Simulation summary

ωB97X-D3(BJ) predicts that gaseous MoCl3(NMe2) (name: trichloro(dimethylamido)molybdenum) has a Hirshfeld charge on the Mo atom of 0.61 e, a least positive Hirshfeld charge on one Cl atom of -0.23 e, a most positive Hirshfeld charge on one Cl atom of -0.22 e, a Hirshfeld charge on the dimethylamido ligand of 0.07 e, a Hirshfeld spin population on the Mo atom of 1.58 and a lowest Hirshfeld spin population on one Cl atom of 0.10.
ωB97X-D3(BJ) gives gaseous Mo(NMe2)4⁻ (doublet, anion of: tetrakis(dimethylamido)molybdenum) (remark: the ion is at best metastable) a Hirshfeld charge on the Mo atom of 0.57 e, a Hirshfeld charge on each dimethylamido ligand of -0.39 e, a Hirshfeld spin population on the Mo atom of 0.72 and a Hirshfeld spin population on each dimethylamido ligand of 0.07.
ωB97X-D3(BJ) predicts that gaseous MoF (name: molybdenum monofluoride) has a Hirshfeld charge on the Mo atom of 0.33 e, a Hirshfeld charge on the F atom of -0.33 e, a Hirshfeld spin population on the Mo atom of 4.88 and a Hirshfeld spin population on the F atom of 0.12.
ωB97X-D3(BJ) predicts that gaseous MoCp⁺ (triplet, cation of: (cyclopentadienyl)molybdenum) has a Hirshfeld charge on the Mo atom of 0.82 e, a Hirshfeld charge on the cyclopentadienyl ligand of 0.18 e, a Hirshfeld spin population on the Mo atom of 1.83 and a Hirshfeld spin population on the cyclopentadienyl ligand of 0.16.
ωB97X-D3(BJ) predicts that gaseous MoO2(OiPr)⁻ (singlet, anion of: isopropoxodioxomolybdenum) has a Hirshfeld charge on the Mo atom of 0.39 e, a Hirshfeld charge on each lone O on the central Mo of -0.52 e and a Hirshfeld charge on the isopropoxo ligand of -0.35 e.
ωB97X-D3(BJ) predicts that gaseous MoCpH2 (name: (cyclopentadienyl)dihydridomolybdenum) has a Hirshfeld charge on the Mo atom of 0.41 e, a Hirshfeld charge on the cyclopentadienyl ligand of -0.01 e, a Hirshfeld charge on each lone H on the central Mo of -0.20 e, a Hirshfeld spin population on the Mo atom of 2.69, a Hirshfeld spin population on the cyclopentadienyl ligand of 0.23 and a Hirshfeld spin population on each lone H on the central Mo of 0.04.
ωB97X-D3(BJ) gives gaseous MoCp2Br (name: bromobis(cyclopentadienyl)molybdenum) a Hirshfeld charge on the Mo atom of 0.39 e, a Hirshfeld charge on each cyclopentadienyl ligand of -0.03 e, a Hirshfeld charge on the Br atom of -0.32 e, a Hirshfeld spin population on the Mo atom of 0.76, a Hirshfeld spin population on each cyclopentadienyl ligand of 0.07 and a Hirshfeld spin population on the Br atom of 0.09.
ωB97X-D3(BJ) gives gaseous MoH6 (name: molybdenum hexahydride) a Hirshfeld charge on the Mo atom of 0.52 e, a least positive Hirshfeld charge on one H atom of -0.11 e and a most positive Hirshfeld charge on one H atom of -0.06 e.
ωB97X-D3(BJ) predicts that gaseous MoOF⁻ (triplet, anion of: fluorooxomolybdenum) has a Hirshfeld charge on the Mo atom of -0.12 e, a Hirshfeld charge on the O atom of -0.50 e, a Hirshfeld charge on the F atom of -0.39 e, a Hirshfeld spin population on the Mo atom of 2.03, a Hirshfeld spin population on the O atom of -0.05 and a Hirshfeld spin population on the F atom of 0.02.
ωB97X-D3(BJ) gives gaseous MoMe2 (name: dimethylmolybdenum) a Hirshfeld charge on the Mo atom of 0.44 e, a Hirshfeld charge on each methyl ligand of -0.22 e, a Hirshfeld spin population on the Mo atom of 3.82 and a Hirshfeld spin population on each methyl ligand of 0.09.
ωB97X-D3(BJ) predicts that gaseous MoH2F3⁻ (triplet, anion of: trifluorodihydridomolybdenum) has a Hirshfeld charge on the Mo atom of 0.49 e, a least positive Hirshfeld charge on one H atom of -0.22 e, a most positive Hirshfeld charge on one H atom of -0.15 e, a least positive Hirshfeld charge on one F atom of -0.39 e, a most positive Hirshfeld charge on one F atom of -0.36 e and a Hirshfeld spin population on the Mo atom of 1.76.
ωB97X-D3(BJ) gives gaseous MoCp(OH)2⁺ (singlet, cation of: (cyclopentadienyl)dihydroxomolybdenum) (remark: a ground state's spin is unsure) a Hirshfeld charge on the Mo atom of 0.78 e, a Hirshfeld charge on the cyclopentadienyl ligand of 0.32 e and a Hirshfeld charge on each hydroxo ligand of -0.05 e.